La₉Co₂Sn₃ (#164), neutral La vacancy defect (14-fold site), 28 atoms per supercell
functional: PBEsol
density of states N(E) averaged over approximately E_F ± 0.4 eV: 0.895 states/eV per atom

Hf₂TaS₄Se₂ (#164), S-site Sb (site 2 of 2), 1 in every 16 substituted
functional: HSE06+D3(BJ)
remark: doubtful: it includes the strain energy of another functional's geometry
substitution energy: 3.5 eV

CaY2AlO (P4/mmm), neutral O vacancy, 30-atom cell
functional: r2SCAN
density of states N(E) averaged over approximately E_F ± 0.4 eV: 0.516 states/eV per atom

Zn6S5Te (C2), (100) surface, 5.8 Å film
functional: HSE06
theoretical VBM–CBM gap: 2.9 eV